crystal	space group	case	functional	computed band gap [eV]
LuH2O2Cl	P21/m	(010) surface, 6.9 Å film	HSE12	6.39